DFT results

At the r²SCAN level, a (0 0 1)-oriented intermetallic SrZn surface (#62) (12.4 Å thick film) shows an electron work function of 2.7 eV.
According to optB88-vdW, a (1 0 0)-oriented intermetallic LaIrZn surface (#62) (10.6 Å thick film) has an electron work function of 4.3 eV.
According to r²SCAN, the (100) surface of V5GaAl2 (I4/mmm) (7.3 Å film) has an electron work function of 4.5 eV.
At the HISS level, a (110) film of Fe3PtNi2 (about 7 Å thick (on the ordered crystal's own axes)) (remark: doubtful) shows an electron work function of 4.4 eV.
At the r²SCAN level, the (11-20) surface of CaRuO3 (R-3c) (11.0 Å film) (remark: doubtful) shows an electron work function of 4.5 eV.
At the r²SCAN level, the (100) surface of YAg2GaAl (P4/nmm) (4.1 Å film) shows an electron work function of 4.1 eV.
At the HSE level, a (10-10)-oriented intermetallic Co<sub>2</sub>AuCuSn<sub>4</sub> surface (#164) (3.5 Å thick film) shows an electron work function of 4.6 eV.
At the r²SCAN level, a (10-10)-oriented intermetallic RhPd surface (#164) (9.4 Å thick film) shows an electron work function of 5.1 eV.
According to LDA, a (1 1 0)-oriented intermetallic Ag<sub>9</sub>Cu surface (#123) (6.1 Å thick film) has an electron work function of 4.8 eV.
At the GGA-PBEsol level, a (10-10)-oriented intermetallic Y<sub>3</sub>Pd<sub>2</sub>Zn surface (#164) (4.3 Å thick film) shows an electron work function of 3.1 eV.
According to r2SCAN+D3(BJ), a (1 0 0)-oriented NbGeAs surface (#129) (7.1 Å thick film) has an electron work function of 4.4 eV.
At the LDA level, a (1 0 0)-oriented surface of SrMnSi (strontium manganese silicide) (#129) (7.9 Å thick film) shows an electron work function of 3.0 eV.
At the r²SCAN level, a (11-20)-oriented surface of Ti<sub>3</sub>WAl<sub>2</sub>C<sub>2</sub> (titanium tungsten aluminum carbide) (#156) (7.5 Å thick film) shows an electron work function of 3.4 eV.
According to HSE, a (11-20)-oriented intermetallic Ru<sub>2</sub>NiCu<sub>5</sub> surface (#156) (6.4 Å thick film) has an electron work function of 4.5 eV.
At the GGA-PBEsol level, a (1 1 0)-oriented intermetallic Ta<sub>4</sub>Al<sub>5</sub> surface (#139) (12.5 Å thick film) shows an electron work function of 4.6 eV.
According to GGA-PBEsol, the (11-20) surface of CoPt2Ni (R-3m) (4.0 Å film) has an electron work function of 5.0 eV.
At the GGA-PBEsol level, a (1 0 0)-oriented surface of MnPt<sub>7</sub>Si<sub>2</sub> (manganese platinum silicide) (#139) (3.9 Å thick film) (remark: not the ground state) shows an electron work function of 5.2 eV.
At the r²SCAN level, a (0 1 0)-oriented W<sub>2</sub>Ta<sub>2</sub>C<sub>3</sub>Si surface (#12) (4.6 Å thick film) shows an electron work function of 4.5 eV.
At the HSE level, a (0 0 1)-oriented Y<sub>4</sub>CTe<sub>2</sub> surface (#12) (14.6 Å thick film) shows an electron work function of 2.7 eV.
At the r2SCAN+rVV10 level, a (1 1 0)-oriented intermetallic TiMnIrZn surface (#216) (6.3 Å thick film) (remark: doubtful) shows an electron work function of 4.7 eV.
According to GGA-PBEsol, a (100)-oriented film of intermetallic Zr<sub>2</sub>ZnAl (~11 Å thick ({110} of the parent tetragonal lattice)) has an electron work function of 3.8 eV.
At the GGA-PBEsol level, a (1 1 0)-oriented intermetallic RuCoGa<sub>2</sub> surface (#225) (8.3 Å thick film) shows an electron work function of 4.9 eV.
According to r²SCAN, a (1 1 0)-oriented intermetallic Sc<sub>3</sub>Zn<sub>2</sub>Ga surface (#123) (7.0 Å thick film) has an electron work function of 4.0 eV.
At the GGA-PBEsol level, a (1 1 0)-oriented intermetallic FePt<sub>5</sub> surface (#123) (5.8 Å thick film) shows an electron work function of 5.5 eV.
At the HISS+SOC level, the (001) surface of Ga3P2As (C2/m) (10.0 Å film) (remark: doubtful) shows an electron work function of 4.6 eV.
At the r²SCAN level, a (0 0 1)-oriented intermetallic AuZn surface (#198) (10.0 Å thick film) shows an electron work function of 4.7 eV.
According to HSE, the (110) surface of MgRuGa (I4mm) (11.2 Å film) has an electron work function of 4.2 eV.
At the LDA level, a (1 0 0)-oriented surface of TiVGe (titanium vanadium germanide) (#129) (10.6 Å thick film) shows an electron work function of 4.2 eV.
At the r2SCAN+rVV10 level, a (1 0 0)-oriented intermetallic Ti<sub>2</sub>Co surface (#140) (5.8 Å thick film) shows an electron work function of 3.1 eV.
At the HSE level, the (010) surface of Ti5TaN6 (C2/m) (9.0 Å film) shows an electron work function of 2.8 eV.
At the r²SCAN level, a (1 1 0)-oriented intermetallic YScPd<sub>2</sub> surface (#225) (4.8 Å thick film) shows an electron work function of 3.1 eV.
At the mBEEF level, a (101)-oriented film of intermetallic TiBi<sub>2</sub> (around 9 angstroms thick, outermost bismuth swapped out for antimony) shows an electron work function of 4.2 eV.